DFT results

r2SCAN+D4 gives ScTe3 in Cmcm an exfoliation energy of 20.5 meV/Å² and an exfoliation energy without the dispersion term of 6.51 meV/Å². In the lab, TlAlF4 (tetragonal, P4/mmm) shows a density of 6.09 g/cm³. r2SCAN+rVV10 gives TlAlF4 in P4/mbm a density of 6.33 g/cm³, an energy above competing phases of -24 meV/atom and a cohesive energy of 4.90 eV/atom. r2SCAN meta-GGA gives Ba2TeBr2 in P-3m1 a density of 4.59 g/cm³, an energy above competing phases of 20 meV/atom and a cohesive energy of 4.16 eV/atom. r2SCAN meta-GGA gives Ni6CuAl in Fm-3m a volume of 10.8 Å³ per atom.